DFT (PBEsol) gives adsorbed Br* on the (0001) facet of hexagonal Ru [P63/mmc] ((01-19) vicinal slab, no reconstruction, alternating A/B steps, avg. terrace width 10.5 Å, coverage: 1 Br per 8.1 Å of step, site: hcp at B step (close-packed, triangular microfacet), Br-Ru bonds: 1 edge + 2 terrace) (remark: not checked against measurements; on a coarse k-mesh; may be a saddle) an E − E(most stable step site) of 0.32 eV.